Compound & Space group & System & Functional & Remark & Result \\
\hline
YScSe & P4/nmm & +1.6% biaxial strain in the (001) plane, other dimensions held & DFT (r2SCAN) & - & DOS near E$_{F}$ (about ±0.2 eV) 0.796 states/eV per atom; strain energy 6.275 meV/atom; half-trace of the in-plane stress tensor (compression negative) 2.844 GPa \\
CuAg$_{2}$SrF$_{8}$ & I$\bar{4}$, no. 82 & - & DFT-LDA & - & magnetic moment per atom 0.07 μB/atom \\
Cd4STe3 & P3m1 & - & PET-OMat-S (machine-learned potential) & - & elastic tensor component C$_{44}$ 11.97 GPa; ν$_{VRH}$ 0.339; longitudinal sound velocity v$_{l}$ (polycrystalline) 3.217 km/s; transverse elastic wave velocity in the polycrystal 1.586 km/s; Debye temperature Θ$_{D}$ from the average sound velocity 164.2 K \\
BaLa2Ir & R-3m & +1% biaxial strain in the (0001) plane & TM & - & volume per atom 39.8 A^3/atom \\
Ag$_{7}$Ge & Fm$\bar{3}$m, no. 225 & +1% (001) biaxial strain & TPSS & - & DOS near E$_{F}$ (about ±0.2 eV) 0.282 states/eV per atom \\
HfAl$_{2}$BaO$_{6}$ & P4/mmm, no. 123 & - & hybrid DFT (HSE06) & - & calculated bandgap 3.49 eV \\
MoNi5Al4 & P4/mmm & +1.5% biaxial strain in the (001) plane & DFT-LDA & - & DOS near E$_{F}$ (about ±0.2 eV) 0.625 states/eV per atom \\
Bi$_{3}$CdMg$_{3}$Cs & Pmm2, no. 25 & - & SCAN0 & - & calculated bandgap 1.52 eV \\
BiY$_{2}$Te & Fd$\bar{3}$m, no. 227 & - & DFT (r2SCAN) & - & DOS near E$_{F}$ (about ±0.4 eV) 0.412 states/eV per atom \\
InAl2BAs4 & Cm & - & DFT (r2SCAN) & doubtful: the gap is so narrow that the bands may be inverted & electron effective mass m* 0.19 m0 \\
Cu2AgAsTe4 & No. 121 & - & PET-MAD-S 1.6 (machine-learned potential) & - & volume per atom 28.2 A^3/atom \\
Mn6Co7 & R-3m & - & MEAM (force field) & - & lowest optical-branch frequency at the BZ center (negative for an imaginary mode) 72.75 cm^-1 \\
InGa3Al2As2Sb4 & P1 & +2% uniaxial strain along [010], other dimensions held & hybrid DFT (HSE06) & - & mean NN distance 2.562 Å; shortest Ga–neighbor distance in the first coordination shell 2.484 Å; longest Ga–neighbour distance in the first coordination sphere 2.716 Å \\
Ni$_{4}$RuCo$_{3}$Si$_{4}$ & P$\bar{1}$, no. 2 & - & DFT-LDA & - & DOS near E$_{F}$ (about ±0.4 eV) 0.786 states/eV per atom \\
ordered Ta$_{0.5}$Nb$_{0.5}$Mo$_{6}$ & R$\bar{3}$, no. 148 & - & DFT (PBEsol) & - & DOS near E$_{F}$ (about ±0.4 eV) 0.563 states/eV per atom \\
FeCo6Ga3 & P21/m & - & DFT (r2SCAN) & - & calculated bandgap 0.00 eV \\